Calculations on gaseous LaH2(OH) (name: dihydrido(hydroxo)lanthanum) with binary-encounter-Bethe (BEB) theory on Hartree-Fock orbitals with an ωB97M-V threshold (remark: not checked against measurements; Hartree-Fock's electronic state may differ from DFT's) yield an electron-impact TICS at 10 eV of 0.487 Å², an electron-impact TICS at 12 eV of 1.51 Å², an electron-impact TICS at 15 eV of 2.99 Å², an electron-impact TICS at 20 eV of 4.93 Å², an electron-impact TICS at 30 eV of 7.02 Å² and an electron-impact TICS at 50 eV of 8.57 Å².

With r2SCAN meta-GGA, we obtain for a Ga atom (neighbours O at 1.80, 1.85, 1.85 and 1.88 Å; nearest metal In at 3.03 Å; 2.51 Å from the defect) at interstitial H (charge 0; as H on metal; nearest metals Zn at 1.6 Å, Ga at 2.5 Å, Zn at 2.8 Å, Ga at 3.0 Å and In at 3.2 Å) in amorphous phase of In-Ga-Zn-O with 1:3:2 cation stoichiometry (remark: a learned potential made the glass; the structure isn't a minimum in HSE06; this method's Ga and In couplings were 30 to 70% too small in two measured radicals; the isotropic part lacks core polarization; this form is never the stable one in HSE06) an a<sub>iso</sub> for ⁶⁹Ga of -20.2 MHz, a ⁶⁹Ga hyperfine tensor eigenvalue closest to zero of -19.6 MHz, a principal value of A(⁶⁹Ga) with the second-largest magnitude of -20.4 MHz and a gallium-69 principal hyperfine parameter A of largest magnitude of -20.6 MHz.